With RPBE//r2SCAN+rVV10, we obtain for the reaction Mg(C2H5)2* → Mg vacancy + Mg(C2H5)2(g) at a top Mg atom (originally bonded to 5 Cl) on MgCl$_{2}$ surface with (10$\bar{1}$4) orientation (A = 1.56 nm² per surface cell) (remark: not checked against measurements) a desorption energy of the etching product of 0.75 eV.
Calculations on the aqueous reaction H4O6Si4 (SMILES O1[SiH]2O[SiH]3O[SiH]1O[SiH](O2)O3) + H3PO4 → H7O10PSi4 (SMILES O=P(O)(O)O[SiH]1O[SiH]2O[SiH](O)O[SiH](O2)O1) (in pure water, 1 M undissociated molecules, continuum solvation only) with LC-ωPBE-D3(BJ)/SMD//B3LYP-D4 (remark: checked against only a few measurements) yield a free energy of reaction ΔG$_{r}$ (T = 25 °C) of -53.7 kJ/mol.
Calculations on a surface W atom (bonded to 10 W, and to W and Cl of the adsorbate; level with the adsorbate-free surface's top heavy atom; one of 2 alike) beside reacted WCl5 (split into Cl3W (on W) and 2 × Cl (on W)) on bare W(110) (coverage 0.88 per nm²) with RPBE ΔSCF on r2SCAN+rVV10 geometries (remark: its lab check passed, but had no case like this; other products may be lower) yield a BE(W 4f7/2) relative to the Fermi edge with single-line experimental calibration of 31.18 eV and a W 4f7/2 BE shift from the substrate signal of -0.21 eV.
Calculations on S on O's site next to Sn on Si's site in α-quartz SiO2 (space group P3221) (charge 0) with r²SCAN (remark: such values missed their lab check) yield an initial-state O 1s BE shift vs. pristine bulk (one atom, 2.4 Å from defect center) of -0.29 eV, an initial-state O 1s BE shift vs. pristine bulk (one atom, 2.5 Å from defect center) of -0.15 eV, an initial-state Si 2p BE shift vs. pristine bulk (one atom, 2.6 Å from defect center) of 0.09 eV, an initial-state O 1s BE shift vs. pristine bulk (one atom, 2.7 Å from defect center) of 0.04 eV, an oxygen 1s initial-state core-level shift (CLS) in binding energy with respect to the pristine crystal, for the one atom with the lower value among 2 inequivalent types 3.2 Å from the center of the defect of 0.05 eV and an O 1s BE(defective) − BE(pristine), initial state only, single atom, higher-valued of 2 kinds of site at 3.2 Å from the defect centre of 0.17 eV.
Calculations on the Si-Si pair ($\mathrm{Si_{Ga}}$–$\mathrm{Si_{Ga}}$) in InGaZnO$_{4}$ (space group P2/m, monoclinic) (Ga and Zn ordered in rows, charge +2, Ci but nearly C2h symmetry, local vibrational mode: the 3rd highest of 8) with HSE06 at r2SCAN's lattice (remark: its lab check passed, but had no case like this) yield a wave number within the harmonic approximation of 863 cm⁻¹.
With binary-encounter-Bethe (BEB) theory on Hartree-Fock orbitals with an ωB97M-V threshold, we obtain for gaseous NbO(OMe)3 (name: trimethoxooxoniobium) (remark: not checked against measurements; Hartree-Fock's electronic state may differ from DFT's) a ⟨σ$_{ion}$ v⟩ for Maxwellian electrons at kT_e = 2 eV of 1.8e-16 m³/s, a ⟨σ$_{ion}$ v⟩ for Maxwellian electrons at kT_e = 3 eV of 1.9e-15 m³/s, a ⟨σ$_{ion}$ v⟩ for Maxwellian electrons at kT_e = 5 eV of 1.6e-14 m³/s and a ⟨σ$_{ion}$ v⟩ for Maxwellian electrons at kT_e = 10 eV of 9.7e-14 m³/s.
With HSE06 on r2SCAN geometries, we obtain for an O atom (bonded to 3 In; 2.62 Å from the defect) at an O vacancy holding one H (charge +1; as H on metal; the missing O was bonded to 3 In and 1 Zn; nearest metals Zn at 1.6 Å, In at 2.1 Å, In at 2.6 Å, Zn at 3.0 Å and In at 3.0 Å) in amorphous oxide with a metal composition of In:Ga:Zn = 5:1:3 (remark: such values missed their lab check; a learned potential made the glass) a ¹⁷O quadrupolar coupling constant C_Q of 4.52 MHz.
Calculations on a substitutional F dopant in C (space group Fd$\bar{3}$m, cubic) (overall spin moment 1 μB when the defect charge is +2, 0 μB when it is +1) with r²SCAN (remark: may be a broken-symmetry spin state; one charge would lose its carrier to a band) yield a ΔQ (+2/+1) of 2.20 amu^½ Å and a largest shift in atomic position between the relaxed +2 and +1 charge states of 0.49 Å.